crystal & system & functional & C–C–Ga bond angle [deg] \\
\hline
CuAu-type GaInAs$_2$ & C–C defect pair (C$_{As}$–C$_{As}$), In and Ga in alternate (001) planes (the real alloy is mostly random), charge +2, C1 symmetry, atom: the other of the defect's two C, with 1 C and 1 Ga as neighbours & r2SCAN & 156 \\